formula, symmetry, system, functional, result
YAgSe₂, P2₁2₁2₁, -, r2SCAN + spin-orbit coupling, undoped conductivity over relaxation time (900 K) 0.00038 ×10¹⁸ per Ω m s
Co(H₃PO₄)₂(H₂PO₄)₂, P1̄, -, r2SCAN+U+rVV10, energy above hull 0.0 meV/atom; density 2.57 g/cm³
Al₂GeS, I4̄2d, evaluated at temperature T = 300 K, r2SCAN, frequency below which heat is carried (50%) 51 cm-1; frequency below which heat is carried (90%) 131 cm-1
tetragonal Ta, P4₂/mnm, -, r2SCAN, mean linear thermal expansion (1000 K) 5.5 ppm/K; mean linear thermal expansion (1300 K) 5.5 ppm/K